Simulation summary

indium(III) arsenide (InAs), Ti(In), defect charge of +1; DFT-PBEsol (remark: the host's gap nearly or wholly closes in this functional); stretching force constant between titanium and each of its 4 nearest arsenic atoms: 6.1 eV/Å²